{"formula": "Si(001)-2x1 with a chemisorbed H layer", "case": "band of the scissor of SiH2 bonded to two Si (one mode per cell) at the reacting site before the step H* + H* → H2(g) (with both atoms from the first of two neighbouring top atoms that aren't dimerised (SiH-H and GeH-H); each site atom also has an outer H), computational cell 2.4 nm² in area", "xc": "PBEsol", "ω_harm [cm-1]": 852}
{"formula": "Sc5Pd4Si6", "sg": "Immm, orthorhombic", "case": "r²SCAN geometry, a < b < c setting", "xc": "HSE06", "ρ₀λ product along a (constant mean free path approximation) [×10⁻¹⁶ Ω m²]": 25.0, "(ρ₀λ)_b, constant mean free path [×10⁻¹⁶ Ω m²]": 46.4, "(ρ₀λ)_c, constant mean free path [×10⁻¹⁶ Ω m²]": 60.6, "constant-mean-free-path ρλ (harmonic mean over the three principal axes) [×10⁻¹⁶ Ω m²]": 38.4}
{"formula": "AlH(CH3)I* dissociation into AlHI* and CH3* on the Al-terminated θ-CuAl2(001) surface", "xc": "rev-vdW-DF2", "remark": "this method puts whole depositions too far uphill", "energy of reaction with all species adsorbed separately [eV]": 0.24}
{"formula": "polar orthorhombic (Pca21) ZrO2 with Y on 6.25% of the cation sites and compensating vacancies on 1.56% of the O sites", "case": "polar-phase (111) in-plane lattice, ε∥ = +2%, this phase in its lowest-energy epitaxial orientation, single quasirandom Zr30Y2O63 supercell", "xc": "r2SCAN", "remark": "not checked against measurements", "energy relative to the polar o-phase (Pca2_1) film [meV per formula unit]": 0.0}
{"formula": "hydroxylated wurtzite ZnO(0001) (5.6 bridging OH/nm²)", "case": "O atom (in C2H5O3Zn; bonded to O and C) of the adsorbed product of the step O-ZnEt* + O3 → O-Zn(CH2CH2-OOOH)* (earlier: ZnEt2 binds at O-H and loses Et as C2H6), areal coverage of 0.92 per square nanometer", "xc": "PBEsol ΔSCF on r²SCAN+rVV10 geometries", "remark": "not checked against measurements; the slab has an unscreened polarization field; the product may have lower forms; less sure, as electrons probably drifted into a level that the hole pulls down", "O 1s CLS vs. O-bonded O in gas-phase O3 [eV]": -4.65}
{"formula": "phase change Mo2(O2CCF3)4 (solid) → Mo2(O2CCF3)4 (gas)", "case": "molecular crystal, SG P-1, 1 f.u./primitive cell", "xc": "r²SCAN+rVV10//rev-vdW-DF2", "remark": "the same calculation in rev-vdW-DF2 missed its lab check on differences between like compounds", "sublimation energy excluding zero-point and thermal contributions [kJ mol⁻¹]": 168.0, "enthalpy of sublimation at 298 K [kJ mol⁻¹]": 161.5}
{"formula": "CuAuSn", "sg": "I4/mmm, tetragonal", "case": "geometry optimized at the r²SCAN level", "xc": "r²SCAN + Boltzmann transport with a constant relaxation time", "remark": "this method missed its lab check on Hall coefficients for a constant mean free path", "ordinary low-field Hall coefficient RH for B ∥ a at 295 K (negative for electrons) [×10⁻¹⁰ m³/C]": -0.972, "low-field ordinary Hall coefficient RH at 295 K for B ∥ c [×10⁻¹⁰ m³/C]": -0.525, "low-field ordinary Hall constant at 295 K, averaged over field directions (positive if hole-like) [×10⁻¹⁰ m³/C]": -0.823}
{"formula": "surface reaction SiH2_ads → SiH_ads + H_ads on single-crystal Ir(111)", "xc": "r²SCAN+rVV10//rev-vdW-DF2", "remark": "not checked against measurements", "energy of reaction with all species adsorbed separately [eV]": -1.06}
{"formula": "non-crystalline Ga-Zn oxide of metal composition Ga:Zn = 1:2", "case": "O atom (bonded to 1 Ga and 2 Zn; 3.60 Å from the defect) at an O vacancy holding one H (charge -1; as H on metal; the missing O was bonded to 2 Ga and 2 Zn; nearest metals Ga at 1.8 Å, Zn at 2.6 Å, Zn at 2.8 Å, Zn at 3.3 Å and Zn at 3.4 Å)", "xc": "HSE06 on r²SCAN geometries", "remark": "such values missed their lab check; a learned potential made the glass; metals trap two of the electrons, and in HSE06 such forms are almost never as stable as charge +1; includes a lasting rearrangement of the glass", "¹⁷O quadrupole coupling C_Q (eQV_zz/h) [MHz]": 5.73}
{"formula": "Ta2Se", "sg": "P4/nmm, tetragonal", "case": "geometry optimized at the r²SCAN level", "xc": "r2SCAN", "remark": "without dispersion, so weakly bound layers or chains may lie too far apart", "ρ₀λ product along a (constant mean free path approximation) [×10⁻¹⁶ Ω m²]": 17.5, "(ρ₀λ)_c, constant mean free path [×10⁻¹⁶ Ω m²]": 42.5, "constant-mean-free-path ρλ (harmonic mean over the three principal axes) [×10⁻¹⁶ Ω m²]": 21.8}
{"formula": "surface-hydroxylated m-ZrO2(-111) (4.5 OH_br/nm²)", "case": "Ru atom (bonded to 4 O, and to 2 O of the surface) of intact adsorbed RuO4, areal coverage of 0.75 per square nanometer", "xc": "HSE06 ΔSCF on r²SCAN+rVV10 geometries", "remark": "its lab check passed, but had no case like this; its calibration, in a metal, may not carry over; a bond of the surface opens; less sure, as electrons probably drifted into a level that the hole pulls down; functionals disagree widely; less sure for a transition metal in a compound", "Ru 3d5/2 core ionization energy (relative to the vacuum level of the surface with no adsorbate, calibrated using one experimental peak) [eV]": 292.76}
{"formula": "NiSi", "sg": "Pnma", "case": "interstitial F, another low site, F next to 1 Si and 3 Ni, 1.02 Å from the nearest ideal Si site", "xc": "r²SCAN+rVV10 on rescaled r²SCAN geometries", "remark": "not checked against measurements", "relative energy (above r2SCAN's most stable site, which has F next to 1 Si and 2 Ni, host Si displaced off the lattice sites; without zero-point energy) [eV]": 0.08}
{"formula": "silicon (space group Fd-3m) substitutionally doped with germanium to 9.2×10²⁰ atoms/cm³ (1.85 atomic percent)", "case": "periodic neutral impurities, r2SCAN lattice of the undoped host, spin-orbit coupling neglected", "xc": "r2SCAN", "remark": "the same calculation in HSE06 missed its lab check", "calculated doping-induced change in the separation of the host-like conduction and valence band edges [eV]": -0.006}
{"formula": "reaction Rh(C2H4)2(Cp)* + H* → Rh(C2H4)2* + CpH* on Si-terminated MnP-type RhSi(011) (axes b < a < c)", "xc": "r²SCAN+rVV10//rev-vdW-DF2", "remark": "this method puts whole depositions too far uphill", "energy of reaction with all species adsorbed separately [eV]": -2.30}
{"formula": "alpha-quartz SiO2", "case": "(Ge_Si + N_O) complex, charge 0, spin 1/2, about C1 symmetry, nucleus: Ge with 3 O at 1.73 Å and 1 N at 1.80 Å, part of the defect, 1.8 Å from the atom with the most spin", "xc": "HSE06", "remark": "the isotropic part lacks core polarization", "⁷³Ge hyperfine principal value A1 (ordered by increasing magnitude) [MHz]": 21.3, "principal HFCC A(⁷³Ge), intermediate in magnitude [MHz]": 22.8, "germanium-73 hyperfine interaction along the principal axis of strongest coupling [MHz]": 23.7}
{"formula": "amorphous Si52N56H16 (a model of Si-rich SiN:H at 13 at.% H concentration)", "case": "reaction Si-H + H2O → Si-OH + H2 of one molecule with one Si-H bond, at one 1.48 Å bond picked as typical, with the attacked Si bonded to 1 H, 2 N and 1 Si, and the leaving H to 1 Si", "xc": "rev-vdW-DF2 on r²SCAN+rVV10 geometries", "remark": "barely checked against measurements; the glass is a bond-switching model; probably about 0.2 eV too low, to judge by coupled cluster on molecules", "energy of the activated complex relative to the free gas and the bare glass [eV]": 1.35, "ΔE‡ relative to the molecule's lowest minimum beside the bond [eV]": 1.39}
{"formula": "Al2O3 (amorphous, 7.2 surface F per nm²)", "case": "surface Al atom (bonded to 4 O and F, and to F of the adsorbate; 1.8 Å below the adsorbate-free surface's top heavy atom) beside intact adsorbed NF3, areal coverage of 0.90 per square nanometer", "xc": "PBEsol ΔSCF on r²SCAN+rVV10 geometries", "remark": "its lab check passed, but had no case like this; one small patch, and a learned potential made the glass; the surface is metastable, as it has a lower form; partly dissociated, with a bond stretched by over 18%; its calibration, in a metal, may not carry over; at best metastable, as a reacted form is lower", "Al 2p3/2 core ionization energy (relative to the vacuum level of the surface with no adsorbate, calibrated using one experimental peak) [eV]": 81.73}
{"formula": "surface reaction MoO(OH)_ads → MoO2_ads + H_ads on single-crystal Mo(111)", "xc": "rev-vdW-DF2", "remark": "this method puts whole depositions too far uphill", "energy of reaction with all species adsorbed separately [eV]": -0.71}
{"formula": "gaseous NbO2", "case": "name: niobium dioxide", "xc": "ωB97X-D3(BJ)", "zero-point energy EZP [eV]": 0.149}
{"formula": "amorphous InGaZnO4 with 6.9 OH/nm²", "case": "reaction Hf(NMe2)4 → Hf(NMe2)3* + NMe2* (Hf(NMe2)4 = tetrakis(dimethylamido)hafnium), 1.16 nm² of surface per supercell", "xc": "rev-vdW-DF2//r²SCAN+rVV10", "remark": "not checked against measurements; one patch of a glass that a learned potential made; the slab has a lower form", "final-state energy with products adsorbed, relative to reactants at infinite separation [eV]": -1.55}
{"formula": "Cl in place of one Ti atom in the top plane of the Si/Ti-terminated C54-TiSi2(131) surface", "case": "a < b < c setting, Cl relaxes off-site", "xc": "BEEF-vdW on rescaled rev-vdW-DF2 geometries", "remark": "the same calculation in rev-vdW-DF2 missed its lab check on pure metals; metastable, as the impurity lies lower away from the site", "substitution energy of Cl for Ti (Cl referenced to gas-phase HCl minus ½ H2, Ti to solid Ti) [eV]": 0.65}
{"formula": "Mo(NH2)(CO)2* → Mo(CO)2* + NH2* on the Mo/N-terminated β-Mo2N(001) surface", "xc": "rev-vdW-DF2", "remark": "this method missed its lab check; the surface itself rearranges", "ETS − EIS, with the adsorbed reactant as initial state [eV]": 1.41}
{"formula": "surface reaction cyclo[C(CH2CH3)(SiCl)CHCHCHCH]* → cyclo[C(CH2CH3)(Si)CHCHCHCH]* + Cl* over the Si-terminated (111) plane of CoSi2", "xc": "harmonic transition-state theory on optB88-vdW//rev-vdW-DF2", "remark": "the same calculation in rev-vdW-DF2 missed its lab check on barriers; the saddle has no imaginary mode on a rigid slab; a lower path, on which other bonds change too, may exist; the barrier may be too low, as DFT didn't follow the whole path", "log10 of the forward rate constant in s⁻¹ at 200 °C": 2.9, "log10 of the forward rate constant in s⁻¹ at 300 °C": 4.6, "log10 of the forward rate constant in s⁻¹ at 400 °C": 5.9, "log10 of the reverse rate constant in s⁻¹ at 300 °C, per site at unit coverages": 4.6}
{"formula": "tetragonal (P42/nmc) ZrO2 with Ba on 6.25% of the cation sites and compensating vacancies on 3.12% of the O sites", "case": "clamped to the polar phase's (111) plane at 0% biaxial strain, in its own lowest orientation, one quasi-random Zr30Ba2O62 cell", "xc": "r²SCAN+rVV10", "remark": "the tetragonal cell is distorted, and is tetragonal only on average", "average AIM (Bader) charge of Ba [e]": 1.54, "average AIM (Bader) charge of Zr [e]": 2.69, "average AIM (Bader) charge of O [e]": -1.35}
{"formula": "pair of neutral Ge and Lu atoms in vacuum", "case": "lowest state identified, negative values mean the lutetium end is negative", "xc": "scalar-relativistic r²SCAN", "dipole moment μ at an interatomic distance of 0.8 Å [D]": 5.12, "dipole moment μ at an interatomic distance of 0.9 Å [D]": 5.04, "dipole moment μ at an interatomic distance of 1 Å [D]": 5.11, "dipole moment μ at an interatomic distance of 1.1 Å [D]": 2.12, "dipole moment μ at an interatomic distance of 1.2 Å [D]": 2.25, "dipole moment μ at an interatomic distance of 1.3 Å [D]": 2.28}
{"formula": "methylated silica glass (SiCOH) with three Si atoms per methyl group (simulation cell Si30C10O55H30)", "case": "one Xe atom", "xc": "r²SCAN on r²SCAN+rVV10 geometries", "remark": "not checked against measurements; the glass is a bond-switching model", "dissolution energy at the most favourable site (referenced to the free gas, negative for binding, 5-cell median) [eV]": 0.03}
{"formula": "H-covered Si(001)-2×1", "case": "reaction AsH3(g) + H* → AsH2* + H2(g) (exchange with a surface group; the two bonds swap partners) at a surface Ge atom next to Ge, 2.36 nm² cell", "xc": "r²SCAN+rVV10", "remark": "not checked against measurements", "ΔE‡ (from the adsorbed state) [eV]": 1.87, "ETS − E(separated reactants) [eV]": 1.69, "activation energy of the reverse reaction starting from the adsorbed products [eV]": 2.20, "overall barrier height, largest energy difference between any state and a later, higher one, counting desorption [eV]": 1.87}
{"formula": "H3PO4-mediated Si–O bond hydrolysis in Si(OH)3–OSi(OH)3 (SiO2 cluster model) in water", "case": "microsolvated by 3 extra waters, 1 mol/L etchant, associative route", "xc": "r²SCAN-D4/SMD//B3LYP-D4", "remark": "this method missed its lab check", "G(reactant complex) − G(separated reactants) at 25 °C [kJ mol⁻¹]": -12.7, "Gibbs free energy change at 25 °C from the separated reactants to transition state 1 (Si-O bond-forming step) [kJ mol⁻¹]": 51.8, "ΔG for forming the first intermediate, an adduct, from the separate reactants at 25 °C [kJ mol⁻¹]": 44.9, "free-energy change from the separated reactants to the third transition state at 25 °C (breaking of the Si-O bond and transfer of 2 H) [kJ mol⁻¹]": 77.5, "Gibbs energy ΔG of the post-reactive complex relative to the reactants at infinite separation (25 °C) [kJ mol⁻¹]": 3.2}
{"formula": "pristine W(110)", "case": "reaction MoOCl4 → MoOCl3* + Cl* at a full inhibitor layer of 3-hexyne (bound by hexyne → C6H9* + ½ H2; 3.4 per nm²), 1.48 nm² surface unit cell, gas-phase pressure of 10 Pa", "xc": "transition-state theory on optB88-vdW//r²SCAN+rVV10", "remark": "not checked against measurements; each molecule is taken to wait as the bound ion; its electronic state is in doubt; the adsorbed precursor is ionized, so this holds only at about one per cell; with estimated vibrations", "Arrhenius activation energy at 400 °C, relative to the adsorbed state [eV]": 1.32, "log10 of the first-order rate constant for reaction of the adsorbed species, in s⁻¹, at 400 °C": 1.9, "log10 of the gross forward rate per site in s⁻¹ at 400 °C, not corrected for the reverse reaction": 0.7}
{"formula": "the aqueous reaction CH3C(O)OOH + GeHF(SiH3)2 → CH3COOH + GeHF(SiH3)(OSiH3)", "case": "undissociated molecules at 1 mol/L in pure water, no explicit solvent", "xc": "ωB97M-V/C-PCM//B3LYP-D4", "remark": "checked against only a few measurements", "ΔrG(25 °C) [kJ mol⁻¹]": -444.3}
{"formula": "gaseous LaF3", "case": "name: lanthanum trifluoride", "xc": "ωB97X-D3(BJ)", "q_Hirshfeld(La) [e]": 1.21, "net charge on each F atom from Hirshfeld population analysis [e]": -0.40}
{"formula": "gas-phase dissociation Zr(NMe2)2(OH)2⁺ → Zr(NMe2)(OH)2 + NMe2⁺", "xc": "ωB97M-V//ωB97X-D3(BJ)", "remark": "not checked against measurements; a ground state's spin is unsure; the ion is taken intact, though it has a lower isomer", "dissociation energy at 0 K [eV]": 5.43}